amorphous Ga45In45Zn10 oxide | r2SCAN+rVV10 (remark: a learned potential made the glass) | average Born effective charge of Ga: 2.98 e | average Born effective charge of In: 3.26 e | average Born effective charge of O: -2.08 e | average Born effective charge of Zn: 2.15 e
amorphous Sb19Ge16S43Te22 | r2SCAN+rVV10 (remark: a learned potential made the glass) | average Born effective charge of Ge: 2.71 e | average Born effective charge of S: -1.78 e | average Born effective charge of Sb: 2.84 e | average Born effective charge of Te: -0.86 e
a-Hf₀.₄Si₀.₃₄Al₀.₂₆O₁.₈₇ | r2SCAN+rVV10 (remark: a learned potential made the glass) | average Born effective charge of Al: 2.89 e | average Born effective charge of Hf: 4.62 e | average Born effective charge of O: -2.01 e | average Born effective charge of Si: 3.45 e
a-Sn₀.₄₉In₀.₃₁Al₀.₂O₁.₇₅ | r2SCAN+rVV10 (remark: a learned potential made the glass) | average Born effective charge of Al: 2.91 e | average Born effective charge of In: 3.33 e | average Born effective charge of O: -2.06 e | average Born effective charge of Sn: 4.02 e
a-Si₀.₇₄Y₀.₁₅Ge₀.₁₁O₁.₉₃ | r2SCAN+rVV10 (remark: a learned potential made the glass) | average Born effective charge of Ge: 3.20 e | average Born effective charge of O: -1.71 e | average Born effective charge of Si: 3.27 e | average Born effective charge of Y: 3.51 e
a-Ti₀.₇₁Zr₀.₂₉Ox | r2SCAN+rVV10 (remark: a learned potential made the glass) | average Born effective charge of O: -2.60 e | average Born effective charge of Ti: 5.09 e | average Born effective charge of Zr: 5.47 e
a-Se₀.₆₈S₀.₂₅Ge₀.₀₇ | r2SCAN+rVV10 (remark: a learned potential made the glass) | average Born effective charge of Ge: 2.39 e | average Born effective charge of S: -0.49 e | average Born effective charge of Se: -0.05 e
a-Ta₀.₆₁Bi₀.₃₉O₂.₁₁ | r2SCAN+rVV10 (remark: a learned potential made the glass) | average Born effective charge of Bi: 4.39 e | average Born effective charge of O: -2.58 e | average Born effective charge of Ta: 6.14 e
a-Se₀.₇₇S₀.₁₃P₀.₁ | r2SCAN+rVV10 (remark: a learned potential made the glass) | average Born effective charge of P: 1.75 e | average Born effective charge of S: -0.72 e | average Born effective charge of Se: -0.10 e
a-B₀.₄₅Al₀.₃₂P₀.₂₃O₁.₇₃ | r2SCAN+rVV10 (remark: a learned potential made the glass) | average Born effective charge of Al: 2.83 e | average Born effective charge of B: 2.23 e | average Born effective charge of O: -1.57 e | average Born effective charge of P: 3.48 e
amorphous Si61Ca20La19 oxide | r2SCAN+rVV10 (remark: a learned potential made the glass) | average Born effective charge of Ca: 2.40 e | average Born effective charge of La: 3.89 e | average Born effective charge of O: -1.85 e | average Born effective charge of Si: 3.18 e
amorphous Ge37Te30S19Se14 | r2SCAN+rVV10 (remark: a learned potential made the glass) | average Born effective charge of Ge: 2.23 e | average Born effective charge of S: -1.86 e | average Born effective charge of Se: -1.54 e | average Born effective charge of Te: -0.89 e
a-Ti₀.₇₉La₀.₁₃Nb₀.₀₈O₁.₉₈ | r2SCAN+rVV10 (remark: a learned potential made the glass) | average Born effective charge of La: 4.61 e | average Born effective charge of Nb: 6.13 e | average Born effective charge of O: -2.63 e | average Born effective charge of Ti: 5.19 e
amorphous Ge27As19Te54 | r2SCAN+rVV10 (remark: a learned potential made the glass) | average Born effective charge of As: 0.52 e | average Born effective charge of Ge: 2.01 e | average Born effective charge of Te: -1.16 e
a-S₀.₈₅As₀.₁₅ | r2SCAN+rVV10 (remark: a learned potential made the glass) | average Born effective charge of As: 1.49 e | average Born effective charge of S: -0.27 e
a-Se₀.₆₁Ge₀.₃₉ | r2SCAN+rVV10 (remark: a learned potential made the glass) | average Born effective charge of Ge: 2.36 e | average Born effective charge of Se: -1.51 e